compound	symmetry	system	functional	remark	surface formation energy [J m⁻²]
tetragonal CuMgBa(100)	#129	slab thickness = 4.3 Å	PBEsol	-	0.63
KNaTeBr6	P312	(11-20) surface, 7.3 Å film	r²SCAN	-	0.18
monoclinic AlKS₂(001)	#15	slab thickness = 5.1 Å	PBEsol	doubtful: the cells may differ in a second way, such as a distortion that only some of them made, so their differences needn't come from the stated change	0.26
tetragonal In₂CuAu₆(001)	#136	slab thickness = 8.0 Å	PET-OMat-S (machine-learned potential)	-	0.83
orthorhombic PtCoLa₂Ge₄(110)	#38	slab thickness = 6.1 Å	HSE12s	doubtful: it includes the strain energy of another functional's geometry	1.22
monoclinic ferrous niobate (FeNb₂O₆)	#12	(010) facet, slab thickness = 5.6 Å	LDA+U	doubtful: it includes the strain energy of another functional's geometry	1.18
monoclinic Ni₂Co₇Ir(100)	#12	slab thickness = 6.2 Å	PBEsol+SOC	-	2.86
tetragonal zirconium titanate (ZrTiO₄)	#113	(100) facet, slab thickness = 7.1 Å	MACE-MPA-0 (machine-learned potential)	-	0.80
tetragonal In₂TaTi(110)	#123	slab thickness = 6.2 Å	r²SCAN	-	1.43
monoclinic Sn₃Se₄(110)	#12	slab thickness = 11.5 Å	HSE06	doubtful: it includes the strain energy of another functional's geometry	0.11
orthorhombic CuPtLa₂Ge₄(010)	#38	slab thickness = 6.5 Å	PET-MAD-S 1.6 (machine-learned potential)	-	1.11
orthorhombic Ni₂CaP₄(010)	#70	slab thickness = 6.9 Å	HSE06	doubtful: it includes the strain energy of another functional's geometry	0.97